compound & space group & case & functional & remark & result \\
\hline
Si & P63/mmc & interstitial Li at the I3 (T2) stacking fault on (0001), charge +1 & PBEsol on rescaled r²SCAN geometries (VASP) & not checked against measurements & minimum segregation energy over sites in or beside the fault (negative for attraction) 0.015 eV \\
gas-phase ligand exchange Cu(iPr-amd) + SiH2Cl2 → CuH + SiHCl2N(C(CH3)(NCH(CH3)2))(CH(CH3)2) & - & iPr-amd: N,N'-diisopropylacetamidinate & r²SCAN-D4//ωB97X-D3(BJ) & not checked against measurements & ΔH_rxn at 298 K -25.3 kJ mol⁻¹ \\
TiN(111) capped by a complete NH layer occupying the next N layer's sites & - & reaction N-H* + SiCl4 → N-SiCl3* + HCl (first ligand exchange), lateral cell area of 0.93 nm² & r²SCAN+rVV10 & - & d(Si-N) of the new bond, product 1.67 Å \\
TaN & P-6m2 & Ca migration by the vacancy mechanism, on Ta's site, paired with a vacancy of Ta & PBEsol on r²SCAN geometries & not checked against measurements; a structure wasn't relaxed in its final electronic state; activation energies built on it missed their lab check & activation energy for migration within the (001) plane 3.86 eV; upper bound on the 3D migration barrier 4.17 eV; energy of the highest solute–vacancy exchange transition state above the lowest-energy solute–vacancy pair 1.10 eV \\
cubic diamond (C) & - & complex of substitutional tin and substitutional beryllium, charge +1, spin 1/2, about Cs symmetry, nucleus: C with 4 C at 1.50 to 1.55 Å, 1.5 Å from the atom with the most spin, mean of 2 alike & r²SCAN on HSE06 geometries & - & integrated spin magnetization in the atom's Voronoi volume 0.003 electrons \\
bare Ni(111) & - & ordered monolayer of C6H6O (R-OH → RO* + ½ H2, R = phenyl), 3.85 molecules per nm², 2 per cell & BEEF-vdW on rev-vdW-DF2 geometries & not checked against measurements & bare-substrate work function 5.27 eV \\
the gas-phase dissociative ionization e⁻ + Sb(NEtMe)2(OH) → Sb(NEtMe)(OH) + NEtMe⁺ (rearranged) + 2 e⁻ & - & - & ωB97M-V//ωB97X-D3(BJ) & not checked against measurements & thermochemical threshold at 0 K 7.60 eV \\
4H-SiC & P6₃mc & complex of a silicon-site vacancy and a substitutional phosphorus impurity at the silicon site, 4H polytype, charge -3, Cs symmetry, atom: the defect's P, with 4 C as neighbours & r2SCAN & the defect has a further local mode, which wasn't calculated & maximum eigenvalue of the atom's 3×3 on-site Hessian block (all other atoms frozen) 39.9 eV/Å²; intermediate principal value of the onsite force-constant tensor Φii (all other atoms clamped) 28.3 eV/Å²; smallest eigenvalue of the on-site force-constant matrix with all other atoms held fixed 24.9 eV/Å² \\
a-SiO₂ (4.1 OH/nm²) & - & band of the bend of CH bonded to two C and Hf (mixed with the C-C stretch of CH bonded to two C and Hf; the 3rd highest in wavenumber of 6 such; 2 modes per cell) at the reacting site after the step O-H* + (O)2Hf(C5H5)(NMe2)* → (O)3Hf(C5H5)* + HNMe2 (earlier: HfCp(NMe2)3 binds at O-H and loses NMe2 as HNMe2, then the grafted group loses NMe2 as HNMe2 to another O-H), A_cell = 1.5 nm² & r²SCAN+rVV10 & such values missed their lab check in r2SCAN+rVV10; one small patch, and a learned potential made the glass; the product may have lower forms & intensity-weighted harmonic frequency ΣI_iω_i/ΣI_i 1082 cm-1 \\
GaP & - & hydrogen in an interstitial position, total magnetic moment 1 μB for q = 0 and 0 μB for q = -1, metastable configuration at q = -1 & DD-r²SCAN & one charge is never the lowest (negative U); from an extrapolated curve; such barriers missed their lab check, and real ones can be far lower & ΔEb for electron capture, q = 0 (classical, from potential energy curves along the configuration coordinate) 0.25 eV \\
AlN & - & complex of a substitutional lithium impurity at the aluminum site and a substitutional germanium impurity at the aluminum site, charge +1, spin 1, about C1 symmetry, nucleus: Al with 4 N at 1.87 to 1.89 Å, 1.89 Å from the atom with the most spin, mean of 2 alike & HSE06 & the ground state is unsure; the isotropic part lacks core polarization & isotropic hyperfine parameter a for ²⁷Al -13.4 MHz; ²⁷Al dipolar hyperfine coupling b (A∥ = a_iso + 2b) 0.61 MHz \\
Mg-doped polar orthorhombic (Pca2_1) HfO₂ with Mg on 3.12% of cation sites, compensating vacancies on 1.56% and uncompensated vacancies on 1.56% of the O sites & - & σ = 0, single SQS configuration, Hf₃₁MgO₆₂ & r²SCAN+rVV10 & - & mean Bader net atomic charge on magnesium 1.77 e; mean Bader net atomic charge on hafnium 2.69 e; mean Bader net atomic charge on oxygen -1.37 e \\
InGaZnO₄ with an amorphous structure & - & O atom (bonded to 1 In, 1 Ga and 1 Zn; to 3 In, 1 Ga and 1 Zn without the defect; 3.83 Å from the defect) at an O vacancy with one H 2.3 Å away (charge -1; as H on metal; the missing O was bonded to 3 In and 1 Ga; the metals nearest to the vacant site are In at 1.9 Å, In at 1.9 Å, Ga at 2.1 Å, In at 2.6 Å and Ga at 3.6 Å) & HSE06 on r²SCAN geometries & such values missed their lab check; a learned potential made the glass; it may ionize in a larger cell; metals trap two of the electrons, and in HSE06 such forms are almost never as stable as charge +1 & C_Q(¹⁷O) 3.19 MHz \\
InF₃(011̄2) surface & - & reaction In* + 3 F* + N2H4(g) → In vacancy + InF3(N2H4)(g) at a top In atom (originally bonded to 6 F), A = 1.17 nm² per surface cell & r²SCAN+rVV10 & not checked against measurements & energy of the overall reaction per atom removed 3.45 eV \\
monoclinic ZrO₂ & P2₁/c & complex of a substitutional tantalum impurity at the zirconium site and a substitutional nitrogen impurity at the oxygen site, charge +1, spin 1/2, on the O site with 3 Zr at a mean 2.09 Å, about C1 symmetry, nucleus: O with 1 Ta at 2.20 Å and 3 Zr at 2.20 to 2.30 Å, 2.84 Å from the atom with the most spin & HSE06 & this charge is never the stable one & smallest-magnitude principal value of the ¹⁷O hyperfine tensor -4.71 MHz; ¹⁷O principal hyperfine coupling constant (middle by magnitude) -4.81 MHz; largest-magnitude principal value of the ¹⁷O hyperfine tensor -16.2 MHz; core contribution to the ¹⁷O Fermi contact term 2.89 MHz \\
non-crystalline Ga-Zn oxide of metal composition Ga:Zn = 1:5 & - & O atom (bonded to 1 Ga and 3 Zn; 2.89 Å from the defect) at an O vacancy with one H 2.3 Å away (charge -1; as H on metal; the missing O was bonded to 1 Ga and 3 Zn; the metals nearest to the vacant site are Zn at 1.3 Å, Ga at 1.5 Å, Zn at 2.0 Å, Zn at 2.4 Å and Zn at 3.5 Å) & r2SCAN & not checked against measurements; a learned potential made the glass; metals trap two of the electrons, and in HSE06 such forms are almost never as stable as charge +1; without the cell's charged background, about 0.2 eV higher per unit of positive charge; with the core hole its sign may differ & O 1s XPS binding energy shift (initial-state approximation) referenced to the mean of all O sites in the defect-free film -0.49 eV; change in the atom's initial-state O 1s binding energy on introducing the defect -0.21 eV \\